| Formula | Space group | Method | Electronic contribution to the dielectric constant from r2SCAN |
|---|---|---|---|
| orthorhombic GaScSr2O5 | - | r2SCAN | 3.65 |
| AgNa4Cl5 | Immm, no. 71 | r2SCAN | 2.77 |
| Na5H7Se4O18 | P-1, no. 2 | r2SCAN | 2.43 |
| ordered AgIn0.5Al0.5Se2 | I-4, no. 82 | r2SCAN | 6.97 |
| AlLiNa2P2 | Ibam, no. 72 | r2SCAN | 5.96 |
| InCdBr3 | Pnma, no. 62 | r2SCAN | 4.65 |
| PtRb2Te2 | Immm, no. 71 | r2SCAN | 6.17 |
| Sr2Sn | Pnma | r2SCAN | 13.40 |